DFT results

Formula, Symmetry, System, Theory, Result, experiment
GaPd2AgSe4, "Pmmn, orthorhombic", -, DFT-r2SCAN, calculated band gap 0.60 eV, -
Zr5Hf3ScLi18N17, "P1, triclinic", -, DFT-HSE06, calculated band gap 1.72 eV, -
Ti2Mn6N7, "P4/mmm, tetragonal", -, DFT-r2SCAN, largest atomic moment 3.32 μB; magnetisation 0.56 T; size of the spin polarisation at Fermi level 9 %; lead of parallel spins over the best other order -111 meV per magnetic atom, -
Li2Ca5(CO3)6·2H2O, "Pc, monoclinic", -, HSE06+D3, calculated least direct gap 7.06 eV; density 2.52 g/cm³; energy above competing phases 17 meV/atom, -
RbAg7Al7MoF32, P1, (010) surface, DFT-r2SCAN, surface energy 0.58 J/m2, -
Sc2TeSe2, "Fddd, orthorhombic", -, r2SCAN+rVV10, density 4.81 g/cm³; energy above competing phases 16 meV/atom; cohesive energy 5.05 eV/atom, -
wurtzite LiF, "P63mc, hexagonal", -, DFT-r2SCAN, bulk modulus 58 GPa, "LiF (NaCl structure, Fm-3m): bulk modulus 69.58 GPa (298 K, from single-crystal elastic constants)"
rutile SnO2, "P42/mnm, tetragonal", "neutral vacancy on the O sublattice, O-rich chemical potentials", DFT-r2SCAN, formation energy 4.55 eV, -